Sn₃Pb₃S₂Se₄ (C2) by optB86b-vdW (remark: doubtful: it includes the strain energy of another functional's geometry) => energy of mixing from Pb3SSe2 and Sn3SSe2 in the Immm structure 2.719 meV/atom